Crystal	System	Functional	Remark	q_B(reacting N, TS) [e]	q_B(reacting H, TS) [e]	q_B(reacting Ga, TS) [e]	q_B(reacting C, TS) [e]
InN (10-10) surface, otherwise clean	reaction Ga(CH3)3(g) + NH2* → NH(Ga(CH3)2)* + CH4(g) (exchange with a surface group; the two bonds swap partners) at a surface In atom, a neighbouring N bears H, 1.61 nm² cell	r2SCAN+rVV10	the surface rearranged as it relaxed	-1.39	0.37	1.45	-0.41